## V2CAs (space group No. 194)
r2SCAN meta-GGA results
√⟨u²⟩ per Cartesian component for V at 0 K: 0.038 Å
√⟨u²⟩ per Cartesian component for C at 0 K: 0.051 Å
√⟨u²⟩ per Cartesian component for As at 0 K: 0.035 Å

## CoGa2Se4 (space group No. 82)
r2SCAN and PBEsol+U results
remark: signs depend on the cell's orientation
piezoelectric constant d14: 1.8 pC/N
piezoelectric constant d15: 2.3 pC/N
piezoelectric constant d31: 1.1 pC/N
piezoelectric constant d36: 0.5 pC/N

## MgAl2O4 (space group No. 156)
r2SCAN meta-GGA results
vibrational contribution to the free energy at 50 K: 88 meV per atom
vibrational contribution to the free energy at 100 K: 88 meV per atom
vibrational contribution to the free energy at 200 K: 84 meV per atom
vibrational contribution to the free energy at 298 K: 76 meV per atom
vibrational contribution to the free energy at 600 K: 17 meV per atom
vibrational contribution to the free energy at 1000 K: -114 meV per atom

## BaSiO3 (space group No. 19), positive charge carriers (holes)
HSE06 + spin-orbit coupling results
remark: The holes are so heavy that they may hop rather than move in bands, which the calculation assumes
thermopower S with 1e+18 carriers/cm³ at 900 K: 859 μV/K
thermopower S with 1e+19 carriers/cm³ at 900 K: 661 μV/K
thermopower S with 1e+20 carriers/cm³ at 900 K: 462 μV/K
thermopower S with 1e+21 carriers/cm³ at 900 K: 264 μV/K

## K5AuP2 (space group No. 194)
r2SCAN and r2SCAN+rVV10 results
remark: has imaginary modes
static ε_r: 11.5

## SrTiO3 (space group No. 99), n-type conduction
r2SCAN + spin-orbit coupling results
maximum S²σ/τ at 300 K for abs(S) ≥ 100 μV/K: 19 ×10¹⁰ W/(m K² s)

## Co2P2O7 (space group No. 2)
PBEsol+U results
highest polar longitudinal optical phonon frequency: 1201 cm^-1

## InSb2Te4 (space group No. 166)
PBEsol + spin-orbit coupling results
T_c (μ* = 0.10): 6.4 K
T_c (μ* = 0.16): 4.2 K

## Ca2NbN3 (space group No. 15), positive charge carriers (holes)
r2SCAN + spin-orbit coupling results
thermopower S with 1e+18 carriers/cm³ at 900 K: 611 μV/K
thermopower S with 1e+19 carriers/cm³ at 900 K: 414 μV/K
thermopower S with 1e+20 carriers/cm³ at 900 K: 224 μV/K
thermopower S with 1e+21 carriers/cm³ at 900 K: 81 μV/K

## Ruddlesden-Popper K3Ni2F7
r2SCAN+U results
mean force-constant self-term for K: 46 N/m
mean force-constant self-term for Ni: 241 N/m
mean force-constant self-term for F: 93 N/m

## BaMn2(P2O7)2 (space group No. 2), at a temperature of 300 K
r2SCAN+U results
frequency at which the normalised accumulated lattice thermal conductivity reaches 50%: 73 cm^-1
frequency at which the normalised accumulated lattice thermal conductivity reaches 90%: 294 cm^-1

## Y6In3O2 (space group No. 139)
r2SCAN meta-GGA results
plasma frequency: 1.9 eV
r.m.s. band velocity at the Fermi level: 0.29 ×10⁶ m/s
density of states at the Fermi level for both spins: 0.41 per eV per atom
electron-phonon coupling parameter λ_ep: 0.21
transport EPC parameter: 0.24
phonon energy ħω where cumulative λ_tr(ω) reaches λ_tr/2: 13 meV